Computed values

HSE06 gives Pt_Sb in rhombohedral SnSb2Te4 (R-3m) (1 in 8) a calculated energy separation between the highest filled and lowest empty states of 0.000 eV.
HSEsol predicts that rhombohedral VMo2CrO6 (R3) (remark: doubtful) has a calculated energy separation between the highest filled and lowest empty states of 0.195 eV and a largest local magnetic moment (spin contribution) of 2.403 μ_B.
LDA (VWN) gives Sn_Se in tiemannite (mercury(II) selenide) (25% Sn) a calculated energy separation between the highest filled and lowest empty states of 0.000 eV.
vdW-DF3-opt2 predicts that monoclinic ordered Ge0.75Si0.25C (Cm) has a calculated energy separation between the highest filled and lowest empty states of 0.179 eV.